Computed values

Formula; Space group; System; Theory; Remark; Result
Fe7Pd9; I4/mmm; +1% biaxial strain in the (110) plane; DFT (PBEsol); not the ground state; "a 7.733 angstrom; lattice parameter c 7.262 angstrom; mass per unit volume 10.32 g/cm3; mean NN distance 2.605 angstrom; shortest bond length from Pd to its first coordination sphere 2.587 angstrom; distance from Pd to its farthest first-shell neighbor 2.797 angstrom"
AgGaTi; P63/mmc; +0.5% biaxial strain in the (0001) plane; DFT (r2SCAN); -; "a 4.446 angstrom; lattice parameter c 5.753 angstrom; mass per unit volume 7.602 g/cm3; mean NN distance 2.670 angstrom; shortest bond length from Ag to its first coordination sphere 2.567 angstrom; distance from Ag to its farthest first-shell neighbor 2.943 angstrom"
C2O4Pb; C2/c; +0.8% biaxial strain in the (010) plane; r2SCAN+rVV10; -; "a 10.55 angstrom; unit-cell edge length b 5.264 angstrom; lattice parameter c 7.766 angstrom; mass per unit volume 5.405 g/cm3; mean NN distance 1.427 angstrom; shortest bond length from O to its first coordination sphere 1.255 angstrom"
V5Ir; Cmmm; at 6 GPa; DFT (r2SCAN); -; "a 4.266 angstrom; unit-cell edge length b 12.43 angstrom; lattice parameter c 2.934 angstrom; mass per unit volume 9.538 g/cm3; mean NN distance 2.522 angstrom; shortest bond length from Ir to its first coordination sphere 2.582 angstrom"